Calculated properties

tetragonal (P42/nmc) HfO2 with Gd on 6.25% of the cation sites and compensating vacancies on 1.56% of the O sites, clamped to the polar phase's (111) plane at -3% biaxial strain, in its own lowest orientation, one quasi-random Hf30Gd2O63 cell; r²SCAN+rVV10 (remark: the tetragonal cell is distorted, and is tetragonal only on average); Born effective charge Z* of Gd (average): 4.02 e; Born effective charge Z* of Hf (average): 5.05 e; Born effective charge Z* of O (average): -2.53 e